First-principles data

K₂Pb₂Se₅ [C2/c, No. 15] by LDA (remark: doubtful) -> orientationally averaged effective hole mass (harmonic average) 0.739 m₀
ordered Cd₀.₂Zn₀.₈S [R3m, No. 160], +1.2% biaxial strain in the (10-10) plane by PBEsol -> conduction-band effective mass 0.16 m₀